Calculated properties

Within optB88-vdW//r²SCAN+rVV10, the reaction [C6H4N3]* + Ru(tmm)(CO)3 → [C6H4N3]Ru(tmm)(CO)2* + CO (Ru(tmm)(CO)3 = tricarbonyl(trimethylenemethane)ruthenium) at a full inhibitor layer of benzotriazole (bound by benzotriazole → C6H4N3* + ½ H2; 5.0 per nm²), less one molecule per cell, on bare TiN(100) surface (surface cell area 1.78 nm²) (remark: not checked against measurements; from a constrained structure, not a true saddle) is found to have a ΔE$_{TS}$ (vs. separated reactants) of 4.60 eV and an energy barrier with respect to the adsorbed state of 5.17 eV.

The reaction Si-N + CH3OH → Si-OCH3 + H-N of one molecule with one Si-N bond in hydrogenated silicon nitride glass (SiN:H, H atomic fraction 20%) represented by Si$_{44}$N$_{62}$H$_{26}$ (site-averaged over 3 representative bonds) was studied in r²SCAN on r²SCAN+rVV10 geometries (remark: barely checked against measurements; the glass is a bond-switching model; probably about 0.2 eV too low, to judge by coupled cluster on molecules; many such bonds gave no path; at some sites the attacked bond doesn't fully break; a higher saddle may lie on the way; at some sites it includes a lasting rearrangement of the glass), where its ΔE‡ (relative to the separated gas molecule and glass) equals 3.22 eV.